Relaxed structures from a DFT study of pyridine adsorbed on GaN(0001), with three F for every four top Ga atoms

They can include metastable forms and reference structures, such as a clean host or a free molecule. Learned potentials proposed many of the starting structures, and made any amorphous part.

A slab (C5F9Ga48H14N49), relaxed in r2SCAN+rVV10 with the first 57 atoms held:
125
Lattice="11.0056 0 0 -5.5028 9.5311 0 0 0 32" pbc="T T F"
H 1.827 0.012 5
H -0.903 1.589 5
H 1.827 3.165 5
H 7.33 3.189 5
H 4.599 4.766 5
H 7.33 6.342 5
H 1.827 6.366 5
H -0.903 7.943 5
H 1.827 9.519 5
N 7.339 0.003 6.02
N 4.586 1.589 5.953
N 10.085 1.589 6.02
N 1.836 3.18 6.02
N 7.339 3.174 6.02
N -0.917 4.766 5.953
N 4.582 4.766 6.02
N -3.667 6.357 6.02
N 1.836 6.351 6.02
N -0.921 7.943 6.02
N 4.586 7.943 5.953
N -3.667 9.528 6.02
Ga 3.708 0.068 6.603
Ga 0.917 1.589 6.64
Ga 6.341 1.589 6.603
Ga 3.708 3.109 6.603
Ga -1.795 3.245 6.603
Ga 0.839 4.766 6.603
Ga 6.42 4.766 6.64
Ga -1.795 6.286 6.603
Ga 3.708 6.422 6.603
Ga 0.917 7.943 6.64
Ga 6.341 7.943 6.603
Ga 3.708 9.463 6.603
N 3.668 0 8.559
N 9.171 0 8.559
N 0.917 1.589 8.559
N 6.42 1.589 8.559
N -1.834 3.177 8.559
N 3.668 3.177 8.559
N 0.917 4.766 8.559
N 6.42 4.766 8.559
N -1.834 6.354 8.559
N 3.668 6.354 8.559
N -4.586 7.943 8.559
N 0.917 7.943 8.559
Ga 1.834 0 9.197
Ga 7.337 0 9.197
Ga -0.917 1.589 9.197
Ga 4.586 1.589 9.197
Ga 1.834 3.177 9.197
Ga 7.337 3.177 9.197
Ga -0.917 4.766 9.197
Ga 4.586 4.766 9.197
Ga -3.668 6.354 9.197
Ga 1.834 6.354 9.197
Ga -0.917 7.943 9.197
Ga 4.586 7.943 9.197
N 1.836 0.015 11.139
N 4.59 1.574 11.095
N 10.07 1.6 11.143
N 1.817 3.196 11.12
N 7.324 3.196 11.145
N 4.589 4.782 11.122
N -0.908 7.927 11.146
N 1.852 9.506 11.121
N -0.918 4.754 11.175
N 1.83 6.34 11.166
N -3.664 6.363 11.166
N 4.606 7.938 11.155
Ga 6.423 1.564 11.709
Ga 3.668 3.171 11.686
Ga 0.907 1.615 11.76
Ga 9.147 3.179 11.825
Ga 6.399 4.787 11.806
Ga -1.826 6.344 11.828
Ga 3.671 6.357 11.813
Ga 0.927 7.938 11.812
Ga -4.568 7.965 11.826
Ga -1.818 9.529 11.755
Ga 3.682 9.523 11.795
Ga 0.91 4.757 11.86
N 6.411 1.517 13.608
N 3.685 3.135 13.562
N 3.72 0.016 13.695
N 0.89 1.656 13.675
N 3.696 9.514 13.732
N 9.066 3.161 13.816
N 6.359 4.803 13.777
N -1.816 6.336 13.791
N 3.69 6.35 13.763
N 0.941 7.942 13.753
N -4.518 8.025 13.809
N 0.901 4.724 13.865
Ga 1.907 0.158 14.282
Ga 4.609 1.64 14.281
Ga 7.157 3.129 14.272
Ga 7.367 0 14.359
Ga 10.082 1.571 14.364
Ga 1.961 3.143 14.412
Ga 4.481 4.684 14.366
Ga 1.864 6.345 14.437
Ga -3.666 6.383 14.413
Ga 4.618 7.946 14.408
Ga -0.894 7.956 14.359
Ga -0.959 4.717 14.46
F 2.628 1.55 15.604
F 5.551 2.919 15.596
F 3.073 4.346 15.693
F 7.508 0.702 15.997
F -0.504 1.739 16.084
F -1.056 8.258 16.102
F 7.293 6.202 16.17
F 1.73 6.728 16.16
F 4.67 7.927 16.161
H 8.529 2.936 16.339
N -1.278 4.644 16.438
H -0.058 6.287 16.81
C -2.171 3.774 16.952
C -0.8 5.622 17.229
C 8.371 3.868 18.244
C -1.221 5.77 18.537
H 7.653 3.141 18.595
C -2.161 4.894 19.051
H -0.811 6.581 19.122
H -2.519 5.003 20.067

A slab (C5F9Ga48H14N49), relaxed in r2SCAN+rVV10 with the first 57 atoms held:
125
Lattice="11.0056 0 0 -5.5028 9.5311 0 0 0 32" pbc="T T F"
H 1.827 0.012 5
H -0.903 1.589 5
H 1.827 3.165 5
H 7.33 3.189 5
H 4.599 4.766 5
H 7.33 6.342 5
H 1.827 6.366 5
H -0.903 7.943 5
H 1.827 9.519 5
N 7.339 0.003 6.02
N 4.586 1.589 5.953
N 10.085 1.589 6.02
N 1.836 3.18 6.02
N 7.339 3.174 6.02
N -0.917 4.766 5.953
N 4.582 4.766 6.02
N -3.667 6.357 6.02
N 1.836 6.351 6.02
N -0.921 7.943 6.02
N 4.586 7.943 5.953
N -3.667 9.528 6.02
Ga 3.708 0.068 6.603
Ga 0.917 1.589 6.64
Ga 6.341 1.589 6.603
Ga 3.708 3.109 6.603
Ga -1.795 3.245 6.603
Ga 0.839 4.766 6.603
Ga 6.42 4.766 6.64
Ga -1.795 6.286 6.603
Ga 3.708 6.422 6.603
Ga 0.917 7.943 6.64
Ga 6.341 7.943 6.603
Ga 3.708 9.463 6.603
N 3.668 0 8.559
N 9.171 0 8.559
N 0.917 1.589 8.559
N 6.42 1.589 8.559
N -1.834 3.177 8.559
N 3.668 3.177 8.559
N 0.917 4.766 8.559
N 6.42 4.766 8.559
N -1.834 6.354 8.559
N 3.668 6.354 8.559
N -4.586 7.943 8.559
N 0.917 7.943 8.559
Ga 1.834 0 9.197
Ga 7.337 0 9.197
Ga -0.917 1.589 9.197
Ga 4.586 1.589 9.197
Ga 1.834 3.177 9.197
Ga 7.337 3.177 9.197
Ga -0.917 4.766 9.197
Ga 4.586 4.766 9.197
Ga -3.668 6.354 9.197
Ga 1.834 6.354 9.197
Ga -0.917 7.943 9.197
Ga 4.586 7.943 9.197
N 1.845 0.013 11.149
N 4.599 1.58 11.117
N 10.078 1.58 11.134
N 1.819 3.182 11.094
N -0.951 4.764 11.133
N 4.615 4.767 11.126
N 1.851 6.356 11.134
N 7.322 3.181 11.167
N 7.325 6.368 11.167
N -0.901 7.924 11.151
N 4.6 7.948 11.157
N 1.821 9.525 11.16
Ga 3.664 3.173 11.687
Ga 0.893 4.766 11.711
Ga 0.907 1.61 11.757
Ga 6.407 1.586 11.834
Ga 9.161 3.161 11.806
Ga 6.429 4.777 11.85
Ga 3.697 6.342 11.775
Ga -1.849 6.353 11.817
Ga 0.93 7.924 11.824
Ga -4.575 7.97 11.831
Ga -1.804 9.53 11.774
Ga 3.658 9.526 11.806
N 3.621 3.175 13.564
N 0.859 4.756 13.619
N 0.907 1.67 13.688
N 9.156 3.14 13.748
N 3.729 6.313 13.722
N -1.756 9.53 13.706
N 3.646 9.52 13.747
N 6.37 1.575 13.798
N 6.422 4.806 13.838
N -1.865 6.349 13.777
N 0.961 7.857 13.803
N -4.552 8.052 13.824
Ga 1.929 0.176 14.288
Ga 1.863 3.25 14.271
Ga -0.937 4.738 14.33
Ga 1.898 6.215 14.262
Ga 10.09 1.566 14.387
Ga 4.505 1.69 14.407
Ga 7.312 3.152 14.437
Ga 4.545 4.648 14.378
Ga -0.892 7.925 14.383
Ga 4.57 7.953 14.385
Ga 1.818 9.513 14.422
Ga -3.686 6.424 14.454
F 2.778 1.452 15.623
F 2.543 4.715 15.577
F 4.976 3.248 15.695
F -0.404 1.098 16.033
F -0.553 4.702 16.065
F 4.507 7.501 16.103
F -1.025 8.076 16.14
F 7.713 3.088 16.16
F 1.801 9.447 16.175
H -4.48 8.611 16.343
N -3.58 6.729 16.433
H -2.742 4.86 16.798
C -3.893 7.934 16.95
C -2.952 5.833 17.218
C -3.566 8.294 18.237
C -2.6 6.13 18.52
H -3.841 9.279 18.589
C -2.894 7.38 19.037
H -2.087 5.376 19.101
H -2.609 7.641 20.048

A slab (C5F9Ga48H14N49), relaxed in r2SCAN+rVV10 with the first 57 atoms held:
125
Lattice="11.0056 0 0 -5.5028 9.5311 0 0 0 32" pbc="T T F"
H 1.827 0.012 5
H -0.903 1.589 5
H 1.827 3.165 5
H 7.33 3.189 5
H 4.599 4.766 5
H 7.33 6.342 5
H 1.827 6.366 5
H -0.903 7.943 5
H 1.827 9.519 5
N 7.339 0.003 6.02
N 4.586 1.589 5.953
N 10.085 1.589 6.02
N 1.836 3.18 6.02
N 7.339 3.174 6.02
N -0.917 4.766 5.953
N 4.582 4.766 6.02
N -3.667 6.357 6.02
N 1.836 6.351 6.02
N -0.921 7.943 6.02
N 4.586 7.943 5.953
N -3.667 9.528 6.02
Ga 3.708 0.068 6.603
Ga 0.917 1.589 6.64
Ga 6.341 1.589 6.603
Ga 3.708 3.109 6.603
Ga -1.795 3.245 6.603
Ga 0.839 4.766 6.603
Ga 6.42 4.766 6.64
Ga -1.795 6.286 6.603
Ga 3.708 6.422 6.603
Ga 0.917 7.943 6.64
Ga 6.341 7.943 6.603
Ga 3.708 9.463 6.603
N 3.668 0 8.559
N 9.171 0 8.559
N 0.917 1.589 8.559
N 6.42 1.589 8.559
N -1.834 3.177 8.559
N 3.668 3.177 8.559
N 0.917 4.766 8.559
N 6.42 4.766 8.559
N -1.834 6.354 8.559
N 3.668 6.354 8.559
N -4.586 7.943 8.559
N 0.917 7.943 8.559
Ga 1.834 0 9.197
Ga 7.337 0 9.197
Ga -0.917 1.589 9.197
Ga 4.586 1.589 9.197
Ga 1.834 3.177 9.197
Ga 7.337 3.177 9.197
Ga -0.917 4.766 9.197
Ga 4.586 4.766 9.197
Ga -3.668 6.354 9.197
Ga 1.834 6.354 9.197
Ga -0.917 7.943 9.197
Ga 4.586 7.943 9.197
N 1.853 0.001 11.145
N -0.894 1.577 11.143
N 7.345 3.189 11.14
N -0.89 4.763 11.122
N 4.572 4.763 11.146
N 7.321 6.348 11.094
N 4.556 7.948 11.122
N -0.901 7.95 11.122
N 7.321 0.014 11.153
N 4.592 1.599 11.167
N 1.823 3.169 11.173
N 1.82 6.346 11.166
Ga -1.839 6.35 11.687
Ga 6.396 7.934 11.708
Ga 9.158 0.007 11.796
Ga 0.93 1.569 11.831
Ga 6.429 1.616 11.826
Ga -1.806 3.182 11.754
Ga 3.656 3.179 11.827
Ga 6.41 4.779 11.763
Ga 3.66 6.361 11.806
Ga 0.918 7.947 11.818
Ga -1.805 9.523 11.799
Ga 0.913 4.756 11.86
N -1.88 6.347 13.562
N 6.362 7.9 13.607
N 9.141 0.015 13.733
N -1.761 3.186 13.67
N 6.409 4.818 13.703
N 3.656 6.373 13.747
N 0.957 1.491 13.822
N 6.456 1.69 13.81
N 3.642 3.183 13.788
N 0.902 7.963 13.765
N -1.771 9.495 13.771
N 0.891 4.733 13.867
Ga 7.44 3.318 14.285
Ga -3.637 6.403 14.281
Ga -3.619 9.351 14.27
Ga 7.323 0.031 14.412
Ga 4.606 1.604 14.41
Ga 10.077 1.574 14.366
Ga 4.583 4.791 14.359
Ga -1.01 4.857 14.411
Ga 1.813 6.379 14.434
Ga -0.936 7.812 14.365
Ga 4.569 7.967 14.358
Ga 1.815 3.119 14.463
F 8.291 4.63 15.607
F -2.997 7.856 15.595
F -0.522 6.421 15.692
F 5.11 8.441 15.994
F -0.998 2.023 16.085
F 4.902 4.794 16.105
F 7.273 0.089 16.164
F 4.444 1.469 16.165
F 2.219 6.502 16.154
H 1.052 0.921 16.351
N 1.895 2.83 16.443
H 2.673 4.726 16.803
C 1.589 1.628 16.971
C 2.465 3.758 17.234
C 1.863 1.304 18.279
H 1.594 0.322 18.642
C 2.761 3.499 18.559
C 2.471 2.253 19.089
H 3.227 4.278 19.145
H 2.71 2.023 20.12

A slab (C5F9Ga48H14N49), relaxed in r2SCAN+rVV10 with the first 57 atoms held:
125
Lattice="11.0056 0 0 -5.5028 9.5311 0 0 0 32" pbc="T T F"
H 1.827 0.012 5
H -0.903 1.589 5
H 1.827 3.165 5
H 7.33 3.189 5
H 4.599 4.766 5
H 7.33 6.342 5
H 1.827 6.366 5
H -0.903 7.943 5
H 1.827 9.519 5
N 7.339 0.003 6.02
N 4.586 1.589 5.953
N 10.085 1.589 6.02
N 1.836 3.18 6.02
N 7.339 3.174 6.02
N -0.917 4.766 5.953
N 4.582 4.766 6.02
N -3.667 6.357 6.02
N 1.836 6.351 6.02
N -0.921 7.943 6.02
N 4.586 7.943 5.953
N -3.667 9.528 6.02
Ga 3.708 0.068 6.603
Ga 0.917 1.589 6.64
Ga 6.341 1.589 6.603
Ga 3.708 3.109 6.603
Ga -1.795 3.245 6.603
Ga 0.839 4.766 6.603
Ga 6.42 4.766 6.64
Ga -1.795 6.286 6.603
Ga 3.708 6.422 6.603
Ga 0.917 7.943 6.64
Ga 6.341 7.943 6.603
Ga 3.708 9.463 6.603
N 3.668 0 8.559
N 9.171 0 8.559
N 0.917 1.589 8.559
N 6.42 1.589 8.559
N -1.834 3.177 8.559
N 3.668 3.177 8.559
N 0.917 4.766 8.559
N 6.42 4.766 8.559
N -1.834 6.354 8.559
N 3.668 6.354 8.559
N -4.586 7.943 8.559
N 0.917 7.943 8.559
Ga 1.834 0 9.197
Ga 7.337 0 9.197
Ga -0.917 1.589 9.197
Ga 4.586 1.589 9.197
Ga 1.834 3.177 9.197
Ga 7.337 3.177 9.197
Ga -0.917 4.766 9.197
Ga 4.586 4.766 9.197
Ga -3.668 6.354 9.197
Ga 1.834 6.354 9.197
Ga -0.917 7.943 9.197
Ga 4.586 7.943 9.197
N 1.855 0.002 11.131
N 7.322 0.012 11.148
N -0.885 1.571 11.122
N 7.329 3.19 11.139
N -0.902 4.766 11.13
N 7.338 6.344 11.106
N 4.549 7.936 11.123
N -0.898 7.952 11.132
N 4.593 1.595 11.163
N 1.826 3.173 11.177
N 4.581 4.776 11.157
N 1.821 6.341 11.16
Ga -1.817 3.159 11.71
Ga -1.829 6.363 11.732
Ga 6.401 7.937 11.685
Ga 9.162 0.011 11.775
Ga 0.934 1.562 11.828
Ga 6.426 1.607 11.826
Ga 3.671 3.181 11.82
Ga 6.416 4.787 11.791
Ga 3.645 6.356 11.828
Ga 0.928 7.94 11.82
Ga -1.813 9.527 11.807
Ga 0.908 4.762 11.851
N -1.788 3.122 13.61
N -1.836 6.369 13.642
N 6.365 7.906 13.567
N 9.158 0.024 13.697
N 0.96 1.49 13.805
N 6.457 1.669 13.814
N 3.673 3.194 13.764
N 6.433 4.83 13.758
N 3.621 6.368 13.8
N 0.937 7.949 13.754
N -1.799 9.515 13.771
N 0.857 4.746 13.863
Ga 7.441 3.288 14.278
Ga -1.052 4.753 14.285
Ga -3.626 6.449 14.309
Ga 4.584 7.978 14.284
Ga -3.645 9.361 14.314
Ga 7.346 0.023 14.387
Ga 4.593 1.611 14.425
Ga 10.105 1.556 14.377
Ga 1.838 3.121 14.423
Ga 4.585 4.785 14.398
Ga -0.902 7.908 14.398
Ga 1.785 6.361 14.503
F -2.544 4.562 15.614
F -3.202 7.893 15.632
F -0.596 7.175 15.996
F 5.05 8.428 15.954
F -1.011 2.036 16.073
F 4.818 4.914 16.146
F 1.966 9.391 16.137
F 4.626 1.424 16.168
F 1.953 2.983 16.175
H 0.319 4.795 16.539
N 1.906 6.141 16.477
H 3.503 7.471 16.67
C 1.055 5.324 17.124
C 2.832 6.806 17.192
C 1.105 5.135 18.486
C 2.934 6.668 18.56
H 0.405 4.451 18.945
H 3.698 7.227 19.082
C 2.063 5.817 19.221
H 2.129 5.685 20.293
